DFT results

rev-vdW-DF2 gives CH3CH2I* → C2H5* + I* on Mo(110) precovered with 5.3 Br/nm² (in-plane cell area 1.12 nm²) (remark: the layer rearranges into a higher form than its reference, and a lower one may exist) a d_TS(C-I), breaking bond of 2.72 Å, a TS imaginary mode frequency with a frozen slab (absolute value) of 127 cm^-1, a net Bader charge of the adsorbate at the transition state of -0.25 e and a ZPE(TS) − ZPE(reactant state) of -0.07 eV.